Computed values

Bi2O2Se in I4/mmm
functional: HSE06
calculated band gap E_g: 1.1 eV

SrAl2S4 in I-4
functional: r²SCAN
calculated band gap E_g: 4.6 eV

CeNiSi in P63/mmc
functional: r²SCAN
calculated band gap E_g: 0.0 eV

spinel-type Li2MoO4
functional: TASK
calculated band gap E_g: 4.8 eV

PbSi2O6 in P-31m
functional: r²SCAN
calculated band gap E_g: 1.6 eV

YBi(PO4)2 in I-4m2
functional: HSE06
calculated band gap E_g: 6.2 eV

SbOBr in P4/nmm
functional: HSE06
calculated band gap E_g: 2.3 eV

LaBN2 in R-3c
functional: HSE06
calculated band gap E_g: 3.1 eV

Heusler YPd2In
functional: r²SCAN
calculated band gap E_g: 0.0 eV

K2Mg(SeO3)2 in R-3m
functional: r²SCAN
calculated band gap E_g: 5.1 eV

CuTa2PS2 in P63mc
functional: LDA
calculated band gap E_g: 0.0 eV

LaHfTa5Mo3 in P4/nmm
functional: r²SCAN
calculated band gap E_g: 0.0 eV